Simulation summary

| Compound | Space group | Theory | Valence band complexity factor Nv*K* from HSE06 | mh* in the lightest direction (HSE06) [mₑ] | HSE06 minimum direct VB1–VB2 splitting near the VBM [eV] | Assured Nv*K* for holes (HSE06) | Assured m*_DOS,h (HSE06) [mₑ] |
|---|---|---|---|---|---|---|---|
| ordered CdSe0.2S0.8 | No. 160 | hybrid DFT (HSE06) | 1.7 | 0.42 | 0.20 | 1.7 | 0.90 |